Computed values

According to GGA-PBEsol, HgAsP [No. 5] (uniaxial [010] strain of -1.2%) has a longest center-to-vertex distance in the Hg coordination polyhedron of 3.217 Å and a mean transverse strain ε_trans of 0.218 %.